KS2VO7 (No. 1) was studied in r2SCAN, where its calculated gap between occupied and unoccupied bands at the sampled k-points (may overestimate the band gap, reported as 0 below 0.1 eV) equals 0.62 eV.